According to r2SCAN+SOC, Cu3IrIn8 in Pm-3m, cubic has an atomic volume of 21.0 A^3/atom.